First-principles data

orthorhombic PdSi(101) deposited on tetragonal MgGeAs2(001); r2SCAN+rVV10 with HSE06 band edges (remark: this method failed a lab check: a barrier's change between two metals on one substrate); electron barrier 0.931 eV; hole barrier 0.582 eV